Calculated properties

[DFT (PBEsol)] anatase TiO2 supercell of 8 formula units with 1 Ti replaced by Bi and 1 H added interstitially, stress-free P1 structure, lowest-energy arrangement identified, parent anatase axes, a ≤ b (remark: not checked against measurements; includes local shifts around the defects): polar displacement parallel to a averaged over titanium sites = 0.024 Å, average b-axis polar displacement of titanium atoms = 0.043 Å, mean polar displacement Δ_Ti along c = 0.052 Å
[HSE06 on r2SCAN+rVV10 geometries] Y-doped tetragonal (P42/nmc) ZrO2 with Y on 6.25% of cation sites and compensating vacancies on 1.56% of O sites, in-plane cell vectors of the polar phase's (001) plane scaled by 0% biaxial strain, own orientation of lowest energy, one special quasi-random Zr30Y2O63 cell (remark: the same calculation in r2SCAN+rVV10 missed its lab check): ΔE vs. polar Pca21 film = 15.0 meV per formula unit
[DD-PBE0 on HSE06 geometries] wurtzite gallium(III) nitride [#186], manganese-on-gallium substitution (Mn_Ga), charge +2, spin 1, about C3v symmetry, nucleus: Ga with 4 N at 1.92 to 2.05 Å, 3.21 Å from the atom with the most spin, mean of 9 alike (remark: the isotropic part lacks core polarization): Fermi contact term for ⁶⁹Ga = 24.1 MHz, b(⁶⁹Ga) (axial hf term, A∥ = a + 2b) = 1.95 MHz
[ωB97M-V//ωB97X-D3(BJ)] gas-phase reaction between AlH(CH3)2 and NH2 yielding AlH(CH2)(CH3) and NH3 by abstraction: κ_Eckart (highest TS, 100 °C) = 1, κ_Eckart (highest TS, 200 °C) = 1, κ_Eckart (highest TS, 300 °C) = 1, κ_Eckart (highest TS, 400 °C) = 1
[ωB97M-V//ωB97X-D3(BJ)] the gas-phase ion-pair formation e⁻ + Ru(EtCp)(CO) → Ru(CO)⁺ + EtCp⁻ + e⁻ (remark: not checked against measurements): thermochemical threshold at 0 K = 9.32 eV
[DD-PBE0] substitutional nitrogen impurity (N_O) in amorphous InGaZnO4, nearest neighbors of the original O atom: Ga (1.85 Å), Zn (2.05 Å), In (2.16 Å), In (2.55 Å) (remark: a learned potential made the glass; not checked against measurements, and a related check on crystals missed; one site in one model): O vacancy filling energy relative to ½N2 (q = 0 empty, q = -1 filled, E_F at the CBM, negative if exothermic) = -0.43 eV, O vacancy filling energy relative to ½N2 (q = +2 empty, q = -1 filled, E_F at the CBM, negative if exothermic) = -1.22 eV
[ωB97M-V/C-PCM//B3LYP-D4] the aqueous cleavage of the Si-O bond of SiF3-OGe(OH)3 (a cluster model of SiGe's oxide) by F⁻, 3 further explicit waters, etchant at 1 mol/L, associative path (remark: this method missed its lab check): Gibbs free energy of the reactant complex relative to the separated reactants at 25 °C = 2.6 kJ mol⁻¹, relative Gibbs energy of intermediate 1 (adduct, 25 °C, separated reactants = 0) = -53.0 kJ mol⁻¹, G(TS2) − ΣG(isolated reactants) for the Si–O bond-forming step at 25 °C = -32.0 kJ mol⁻¹, relative free energy at 25 °C of the adduct formed as the second intermediate, with the sum of the isolated reactants set to zero = -37.0 kJ mol⁻¹, free energy of the third transition state (3 hydrogen transfers) relative to the isolated reactants at 25 °C = -3.2 kJ mol⁻¹, Gibbs free energy of the third intermediate (adduct) relative to the separated reactants at 25 °C = -21.6 kJ mol⁻¹
[DFT (PBEsol)] cubic cobalt disilicide [#225], C1 (fluorite) structure, balanced biaxial tensile strain in (110), out-of-plane lattice spacing relaxed: true stress averaged over the two in-plane directions at ε_biax = 0.8% = 2.40 GPa, true stress averaged over the two in-plane directions at ε_biax = 2% = 5.34 GPa, true stress averaged over the two in-plane directions at ε_biax = 4% = 8.72 GPa
[DFT-LDA] perovskite SrTiO3 with 1 Si for Ti in 8 formula units, stress-free, space group R-3, pseudocubic axes a ≤ b ≤ c, single domain at 0 K and fixed strain (remark: the same calculation in r2SCAN+rVV10 missed its lab check; functionals disagree over twofold along one direction; omits the quantum motion that keeps real SrTiO3 non-polar): lowest principal value of the static dielectric constant κ = 187, second-largest principal static dielectric constant = 187, maximum principal static relative permittivity = 230
[ωB97M-V/SMD//B3LYP-D4 with no outer waters] [Sn(C2H3N3)(H2O)3]²⁺ complex in water, distorted seesaw, singlet, ligand bound by 1 ring N, protonated at ring N; ligand, in any protonation state: 1,2,4-triazole: highest occupied molecular orbital (HOMO) energy = -10.457 eV, E(LUMO) (may correspond to a diffuse state) = 0.276 eV, ΔG_solv (implicit solvent) = -902.3 kJ mol⁻¹, dipole moment (origin at the center of mass) = 11.77 D
[rev-vdW-DF2 with HSE06 band edges] 2H-tungsten disulphide, scandium-on-tungsten substitution (Sc_W), using elemental reference phases for the atomic chemical potentials (remark: not checked against measurements): formation energy with the Fermi level at midgap = -0.66 eV, most stable charge state with the Fermi level at midgap = -1 e
[optB88-vdW//rev-vdW-DF2] dissociation of adsorbed HCO into adsorbed CH and O on the Co/Si-terminated CoSi(100) surface (remark: not checked against measurements): ΔE of reaction with adsorbates at infinite separation = -0.47 eV